DFT results

tetragonal barium carbide (I4/mmm) by DD-r2SCANH with spin-orbit coupling → excess of the least direct gap over the band gap by DD-r2SCANH 0.46 eV
tetragonal Ag$_{4}$O(NO$_{3}$)$_{2}$ (P$\bar{4}$n2) by DD-r2SCANH with spin-orbit coupling → excess of the least direct gap over the band gap by DD-r2SCANH 0.00 eV
PON (Cmcm) by DD-r2SCANH → excess of the least direct gap over the band gap by DD-r2SCANH 0.70 eV
trigonal bismuth oxide (Bi$_{2}$O$_{3}$) (P3) by DD-r2SCANH with spin-orbit coupling → excess of the least direct gap over the band gap by DD-r2SCANH 0.04 eV